DFT results

## HfMnInS3 (space group Cmcm), neutral In vacancy, 36-atom cell
r2SCAN+rVV10 results
remark: not the ground state
D(E) averaged from about 0.4 eV below to about 0.4 eV above E_F: 0.237 states/eV per atom
spin polarization near the Fermi level: -92.12 %
net μ_spin per cell: 25 μB
maximum site-projected spin moment: 3.941 μB

## VCrRu₁₀ (space group P1)
MACE-MPA-0 (machine-learned potential) results
cell volume per atom: 14 A^3/atom

## AgCrO₃F (space group C2/m), free-standing 2D crystal, layer number N = 1
rVV10 results
valence band maximum below the vacuum level: 7.0 eV

## Au₅Cu₂ (space group C2/c)
DFT (PBEsol) results
K_0: 169 GPa

## CdCN₂ (space group R3̄m), Mn substituting for Cd (MnCd), 6.25% Mn doping
TM results
net μ_spin per cell: 5.001 μB
maximum site-projected spin moment: 4.447 μB

## Hf₃Mo₂Pd (space group Cmmm), (010) facet, 6.9-Å-thick slab
r2SCAN+SOC results
remark: doubtful: it includes the strain energy of another functional's geometry
surface energy per unit area: 2.7 J/m^2

## FrLuSe2, (11-20) film, about 8 Å thick (on the ordered crystal's own axes), with Tl for the outermost Fr
DFT (PBEsol) results
mean nearest-neighbour distance: 2.856 Å
height difference Δz between the highest and lowest atoms: 6.369 Å
d_NN between a substituted site and the rest of the film: 3.348 Å

## ZrTiAg (space group P4/nmm), (101) facet, 9.7-Å-thick slab
hybrid DFT (HSE06) results
remark: doubtful: it includes the strain energy of another functional's geometry
surface energy per unit area: 1.9 J/m^2

## TiMnO₄ (space group P2/c), (001) facet, 9.7-Å-thick slab
r2SCAN+rVV10 results
remark: not the ground state
total magnetic moment per atom: 0.5 μB per atom

## Sn₂PtSe₆ (space group C2/m), free-standing 2D crystal, layer number N = 1
optPBE-vdW results
valence band maximum below the vacuum level: 5.8 eV

## Y5Ge3C (space group P63/mcm), As substituting for Ge, 1 in 12
DFT (r2SCAN) results
substitution energy E_sub: -1.4 eV

## Hf₃NbAl₂ (space group P3̄m1), (112̄0) facet, 9.5-Å-thick slab
r2SCAN+D3(BJ) results
D(E) averaged from about 0.2 eV below to about 0.2 eV above E_F: 0.768 states/eV per atom

## SnS (space group P4/nmm), (001) facet, 23.0-Å-thick slab
DFT-LDA results
remark: doubtful: it includes the strain energy of another functional's geometry
surface energy per unit area: 0.4 J/m^2

## AsSb2P3 (space group Cm)
r2SCAN+D3(BJ) results
ρ: 4.596 g/cm3
mean nearest-neighbour distance: 2.415 Å
lattice constant a: 11.53 Å
cell length b: 3.647 Å
unit cell dimension c: 8.238 Å
β (conventional cell): 120.9 degrees

## Zr₆In₂N (space group Fm3̄m), (111) facet, 10.3-Å-thick slab
hybrid DFT (HSE06) results
calculated band gap: 0.0 eV

## Sb5Se8 (space group F-43m), (001) surface, 5.8 Å film
DFT (r2SCAN) results
vacuum work function: 4.8 eV